Q: What does LDA+U+SOC give for MnLiCsTe2 (I-4m2) (-1.6% biaxial strain parallel to (001)) (remark: not the ground state)?
A: The net magnetic moment μ is 1.00 Bohr magnetons per atom.